non-crystalline In-Zn oxide of metal composition In:Zn = 1:3, O atom (bonded to 4 Zn; 3.89 Å from the defect) at an O vacancy (charge 0; the missing O was bonded to 2 In and 2 Zn; nearest metals In at 1.7 Å, Zn at 2.3 Å, In at 2.5 Å, Zn at 2.6 Å and Zn at 3.1 Å) by r2SCAN meta-GGA (remark: such values missed their lab check; a learned potential made the glass; it may ionize in a larger cell; includes a lasting rearrangement of the glass; the sign means little, as η is near 1) → quadrupole coupling C_Q of ¹⁷O 1.91 MHz, field-gradient asymmetry η 0.90
low-density a-InGaZnO4 (ρ = 5.53 g/cm³), O atom (bonded to 1 In, 1 Ga and 1 Zn; 2.82 Å from the defect) at an O vacancy (charge 0; the missing O was bonded to 2 In and 1 Zn; nearest metals In at 1.6 Å, In at 1.9 Å, Zn at 3.4 Å, Zn at 3.4 Å and Zn at 3.5 Å) by HSE06 on r2SCAN geometries (remark: such values missed their lab check; a learned potential made the glass) → quadrupole coupling C_Q of ¹⁷O 5.45 MHz